DFT results

Q: What does DFT (r2SCAN) give for the (001) surface of Ta9Nb2 [C2/m] (10.9 Å film)?
A: The theoretical band gap is 0.00 eV.

Task: estimate the hybrid DFT (HSE06) result for a (100)-oriented surface of Sr2PtI [P2_1/m] (12.3 Å thin film).
Answer: theoretical band gap 0.00 eV

Task: estimate the hybrid DFT (HSE06) result for CdSn2Te3 [I4/mmm].
Answer: theoretical band gap 0.00 eV

Task: estimate the DFT (r2SCAN) result for BeHg4S5 [I-4].
Answer: theoretical band gap 0.60 eV